Calculated properties

HSE06 predicts that orthorhombic RhNi3Ta2 in Amm2 has a cell volume per atom of 13.5 Å^3/atom.
PBEsol gives the (11-20) surface of BaGaSnH in P3m1 (4.5 Å film) a VBM depth below vacuum of 3.74 eV.